- Zr₃Co₂Ga₄ (C2/m): PBEsol lowest Γ-point phonon frequency excluding acoustic modes (imaginary reported as negative) 91.70 cm⁻¹
- TaNbCrFe (P4mm): PBEsol lowest Γ-point phonon frequency excluding acoustic modes (imaginary reported as negative) 100.5 cm⁻¹
- Sr₂IrZn (R3m): PBEsol lowest Γ-point phonon frequency excluding acoustic modes (imaginary reported as negative) 80.32 cm⁻¹
- La₃Pt₂In₃ (P6̄2m): PBEsol lowest Γ-point phonon frequency excluding acoustic modes (imaginary reported as negative) 59.66 cm⁻¹
- HfTaNb₂C₄ (R3m): PBEsol lowest Γ-point phonon frequency excluding acoustic modes (imaginary reported as negative) 109.3 cm⁻¹
- MnRhNiGa (F4̄3m): PBEsol lowest Γ-point phonon frequency excluding acoustic modes (imaginary reported as negative) 178.8 cm⁻¹
- Sc₆NiGa₅ (Cmmm): PBEsol lowest Γ-point phonon frequency excluding acoustic modes (imaginary reported as negative) -72.07 cm⁻¹
- LaZnAsN (P6₃mc): PBEsol lowest Γ-point phonon frequency excluding acoustic modes (imaginary reported as negative) 57.17 cm⁻¹